First-principles data

Calculations on Cd1 S1 Se1 Te1 Zn2 (space group Cm, #8) with PBEsol yield a mean distance between the cadmium site and the 4 closest atoms of 2.616 angstrom. Calculations on C2 N2 Se2 Sr1 (space group C2/c, #15) with r2SCAN yield a computed minimum vertical band gap of 3.801 eV. With TM, we obtain for Ca1 Pd4 Y1 Zn2 (space group P-6m2, #187) an average DOS within approximately ±0.2 eV of the Fermi level of 0.406 states/eV per atom. With HSE06, we obtain for Al1 In4 Sb5 (space group I-4m2, #119) a cell volume per atom of 34 Å³ per atom. Calculations on Co1 Hf1 Pd1 Si2 (space group I-4m2, #119) with PBEsol yield a cell volume per atom of 14 Å³ per atom. Calculations on L12-ordered CoPd3 with r²SCAN+rVV10 (remark: doubtful) yield an average electron speed at the Fermi level of 2.304 10⁵ m/s. Calculations on Pt2 Rh1 Zn1 (space group Cmmm, #65) (-4.5% (001) biaxial strain) with r2SCAN yield a maximum first-shell Zn–neighbour separation r_max of 2.906 angstrom and a strain perpendicular to the (001) plane of 5.976 %. With HSE06, we obtain for Al3 Nb2 Pt1 (space group Cmmm, #65) (+2% (001) biaxial strain) a computed E_gap of 0.0 eV.